r2SCAN-D4//ωB97X-D3(BJ) predicts that a reaction intermediate of TiBr₄ + AlH₃ → TiHBr₃ + AlH₂Br (ligand exchange, gas phase) (singlet spin state, old bonds retained alongside the new) (remark: not checked against measurements) has an enthalpy at 298 K relative to the separated reactants of -77.0 kJ/mol.

PW6B95-D3(BJ)//ωB97X-D3(BJ) predicts that the product complex of the gas-phase ligand exchange MoI4 + AlH3 → MoHI3 + AlH2I (triplet) (remark: not checked against measurements) has an enthalpy at 298 K relative to the separated reactants of -131.4 kJ/mol.

PBE0-D3(BJ)//ωB97X-D3(BJ) predicts that the reactant complex of the gas-phase reaction HfCpCl3 + SiCl(OSiH3)3 → HfCl4 + Si(OSiH3)3(cyclo[CHCHCHCHCH]) (singlet; second reactant: a molecular model of a chloride; surface modeled: silica) (remark: not checked against measurements) has an enthalpy at 298 K relative to the separated reactants of -27.5 kJ/mol.

r2SCAN-D4//ωB97X-D3(BJ) gives an intermediate of the gas-phase silylation Ir(acac)(cod) + SiH4 → Ir(SiH3)(cod) + Hacac (singlet, whose only reacting bonds are the old Ir-O and the new Ir-Si; Hacac: acetylacetone (enol), acac: acetylacetonate, cod: 1,5-cyclooctadiene) (remark: not checked against measurements) an enthalpy at 298 K relative to the separated reactants of -34.8 kJ/mol.

PBE0-D3(BJ)//ωB97X-D3(BJ) gives the prereaction complex for gas-phase formation of Sc(HCOO)Cl₂ and HCl from ScCl₃ and HCOOH by protonolysis (singlet spin state) (remark: not checked against measurements) an enthalpy at 298 K relative to the separated reactants of -152.1 kJ/mol.

r2SCAN-D4//ωB97X-D3(BJ) predicts that the reactant complex (RC) for the ligand-exchange reaction Al(CH₃)₂Cl + AlH(CH₃)₂ → AlH(CH₃)Cl + Al(CH₃)₃ in the gas phase (singlet spin state) (remark: not checked against measurements) has an enthalpy at 298 K relative to the separated reactants of -143.0 kJ/mol.

r2SCAN-D4//ωB97X-D3(BJ) gives a reaction intermediate of AlF₃ + AlH₃ → AlHF₂ + AlH₂F (ligand exchange, gas phase) (singlet spin state, old bonds retained alongside the new) (remark: not checked against measurements) an enthalpy at 298 K relative to the separated reactants of -171.4 kJ/mol.

PBE0-D3(BJ)//ωB97X-D3(BJ) predicts that an intermediate of the gas-phase ligand exchange Cu(iPr-amd) + AlH(CH3)2 → CuH + Al(iPr-amd)(CH3)2 (singlet, with both the old and the new bonds; iPr-amd: N,N'-diisopropylacetamidinate) (remark: not checked against measurements) has an enthalpy at 298 K relative to the separated reactants of -268.6 kJ/mol.

PBE0-D3(BJ)//ωB97X-D3(BJ) gives the reactant complex (RC) for the ligand-exchange reaction Ta(CH₃)₃Cl₂ + AlH₃ → TaH(CH₃)₂Cl₂ + AlH₂(CH₃) in the gas phase (singlet spin state) (remark: not checked against measurements) an enthalpy at 298 K relative to the separated reactants of -90.3 kJ/mol.

r2SCAN-D4//ωB97X-D3(BJ) gives the reactant complex of the gas-phase protolysis Ir(acac)(CO)2 + HN(CH3)2 → Ir(N(CH3)2)(CO)2 + Hacac (singlet; Hacac: acetylacetone (enol), acac: acetylacetonate) (remark: not checked against measurements) an enthalpy at 298 K relative to the separated reactants of -16.6 kJ/mol.

PBE0-D3(BJ)//ωB97X-D3(BJ) gives the reactant complex of the gas-phase oxidative addition RhCp + SiH2Cl2 → RhH(SiHCl2)Cp (2S+1 = 3) (remark: not checked against measurements) an enthalpy at 298 K relative to the separated reactants of -74.4 kJ/mol.

PW6B95-D3(BJ)//ωB97X-D3(BJ) gives the reactant complex (RC) for the addition reaction WO₂Cl₂ + NH₃ → W(NH₂O)(OH)Cl₂ in the gas phase (singlet spin state) (remark: not checked against measurements; strong spin-orbit coupling is left out) an enthalpy at 298 K relative to the separated reactants of -77.1 kJ/mol.

PBE0-D3(BJ)//ωB97X-D3(BJ) predicts that an intermediate of the gas-phase ligand exchange Ir(MeCp)(chd) + AlCl3 → Ir(chd)Cl + Al(MeCp)Cl2 (singlet, with both the old and the new bonds; chd: 1,3-cyclohexadiene) (remark: not checked against measurements) has an enthalpy at 298 K relative to the separated reactants of -17.2 kJ/mol.

PBE0-D3(BJ)//ωB97X-D3(BJ) gives the reactant complex of the gas-phase reaction Si(CH3)3(NHSi(CH3)3) + Si(OH)2(OSiH3)2 → Si(CH3)3(OSi(OH)(OSiH3)2) + Si(CH3)3(NH2) (singlet; second reactant: a molecular model of a geminal silanol; surface modeled: silica) (remark: not checked against measurements) an enthalpy at 298 K relative to the separated reactants of -46.5 kJ/mol.

ωB97M-V//ωB97X-D3(BJ) predicts that the reactant complex of the gas-phase ligand exchange Pt(MeCp)(CH3)3 + AlH(CH3)2 → PtH(MeCp)(CH3)2 + Al(CH3)3 (singlet spin state) (remark: not checked against measurements) has an enthalpy at 298 K relative to the separated reactants of -60.5 kJ/mol.

r2SCAN-D4//ωB97X-D3(BJ) gives the gas-phase encounter complex of HfI₄ and SiF(OSiH₃)₃ leading to HfFI₃ and SiI(OSiH₃)₃ (singlet; second reactant: a molecular model of a fluoride; surface modeled: silica) (remark: not checked against measurements) an enthalpy at 298 K relative to the separated reactants of -22.4 kJ/mol.

r2SCAN-D4//ωB97X-D3(BJ) predicts that the reactant complex of the gas-phase abstraction Ga(CH3)3 + Cl → Ga(CH2)(CH3)2 + HCl (doublet) (remark: not checked against measurements) has an enthalpy at 298 K relative to the separated reactants of -192.7 kJ/mol.

r2SCAN-D4//ωB97X-D3(BJ) predicts that the reactant-complex minimum on the gas-phase potential energy surface for the protolysis RhCl(CO)₂ + CH₃CH(CH₃)OH → Rh(CH₃CH(CH₃)O)(CO)₂ + HCl (singlet spin state) (remark: not checked against measurements) has an enthalpy at 298 K relative to the separated reactants of -127.2 kJ/mol.

ωB97M-V//ωB97X-D3(BJ) gives the product complex of the gas-phase ligand exchange NbF5 + AlI3 → NbF4I + AlFI2 (singlet) (remark: not checked against measurements) an enthalpy at 298 K relative to the separated reactants of -118.5 kJ/mol.

PBE0-D3(BJ)//ωB97X-D3(BJ) predicts that the reactant complex for gas-phase abstraction from AlH(CH₃)₂ by atomic hydrogen to give Al(CH₃)₂ and H₂ (spin multiplicity 2) (remark: not checked against measurements) has an enthalpy at 298 K relative to the separated reactants of -50.4 kJ/mol.

ωB97M-V//ωB97X-D3(BJ) gives the reactant complex of the gas-phase abstraction Ir(acac)(cod) + OH → Ir(cyclo[CH2CH2CHCHCH2CHCHCH])(acac) + H2O (doublet; acac: acetylacetonate, cod: 1,5-cyclooctadiene) (remark: not checked against measurements) an enthalpy at 298 K relative to the separated reactants of -140.8 kJ/mol.

ωB97M-V//ωB97X-D3(BJ) gives the reactant complex (RC) for MoOF₄ + B(OH)(OSiH₃)₂ → MoO(OB(OSiH₃)₂)F₃ + HF in the gas phase (singlet; second reactant: a molecular model of boron's hydroxyl; surface modeled: silica) (remark: not checked against measurements) an enthalpy at 298 K relative to the separated reactants of -59.4 kJ/mol.

r2SCAN-D4//ωB97X-D3(BJ) predicts that the reactant complex of the gas-phase oxidative addition Ru(dmbd)(CO)2 + HI → RuH(dmbd)I(CO)2 (singlet; dmbd: 2,3-dimethylbutadiene) (remark: not checked against measurements) has an enthalpy at 298 K relative to the separated reactants of -61.9 kJ/mol.

PBE0-D3(BJ)//ωB97X-D3(BJ) predicts that the post-reactive complex for CuCl + SiH₂I₂ → CuI + SiH₂ClI (ligand exchange, gas phase) (singlet spin state) (remark: not checked against measurements) has an enthalpy at 298 K relative to the separated reactants of -146.3 kJ/mol.

PW6B95-D3(BJ)//ωB97X-D3(BJ) predicts that the product complex of the gas-phase ligand exchange RhCl(CO)2 + Al(N(CH3)2)3 → Rh(N(CH3)2)(CO)2 + Al(N(CH3)2)2Cl (singlet spin state) (remark: not checked against measurements) has an enthalpy at 298 K relative to the separated reactants of -282.6 kJ/mol.

PBE0-D3(BJ)//ωB97X-D3(BJ) gives the product complex of the gas-phase ligand exchange Al(N(CH3)2)3 + Al(CH3)3 → Al(N(CH3)2)2(CH3) + Al(N(CH3)2)(CH3)2 (singlet) (remark: not checked against measurements) an enthalpy at 298 K relative to the separated reactants of -242.9 kJ/mol.

PW6B95-D3(BJ)//ωB97X-D3(BJ) gives the gas-phase association complex of MoO₂Br₂ and cyclo-(NHSiH₂NHSiH₂) preceding formation of MoO₂(NHSiH₂NHSiH₂Br)Br (singlet; second reactant: a molecular model of a silazane ring of two Si; surface modeled: silicon nitride) (remark: not checked against measurements; a structure keeps a stray imaginary mode) an enthalpy at 298 K relative to the separated reactants of -53.9 kJ/mol.

ωB97M-V//ωB97X-D3(BJ) gives the Al(CH₃)₃···B(OH)(OSiH₃)₂ reactant complex leading to Al(OB(OSiH₃)₂)(CH₃)₂ and CH₄ in the gas phase (singlet; second reactant: a molecular model of boron's hydroxyl; surface modeled: silica) (remark: not checked against measurements) an enthalpy at 298 K relative to the separated reactants of -64.7 kJ/mol.

ωB97M-V//ωB97X-D3(BJ) gives the post-reactive complex for GeCl₄ + Zn(C₂H₅)₂ → GeCl₃CH₂CH₃ + Zn(C₂H₅)Cl (ligand exchange, gas phase) (singlet spin state) (remark: not checked against measurements) an enthalpy at 298 K relative to the separated reactants of -155.1 kJ/mol.

ωB97M-V//ωB97X-D3(BJ) predicts that the reactant complex of the gas-phase protolysis Ru(EtCp)(dmpd) + HCl → Ru(EtCp)Cl + Hdmpd (singlet; Hdmpd: 2,4-dimethyl-1,3-pentadiene, dmpd: 2,4-dimethylpentadienyl) (remark: not checked against measurements) has an enthalpy at 298 K relative to the separated reactants of -33.0 kJ/mol.

PBE0-D3(BJ)//ωB97X-D3(BJ) predicts that the reactant complex of the gas-phase ligand exchange NbF5 + Al(CH3)2Cl → NbClF4 + Al(CH3)2F (singlet) (remark: not checked against measurements) has an enthalpy at 298 K relative to the separated reactants of -85.1 kJ/mol.

PBE0-D3(BJ)//ωB97X-D3(BJ) predicts that an intermediate in the addition reaction OsO₄ + BH₃ → OsH(O)₃(BH₂O) in the gas phase (singlet spin state, old bonds retained alongside the new) (remark: not checked against measurements) has an enthalpy at 298 K relative to the separated reactants of -47.5 kJ/mol.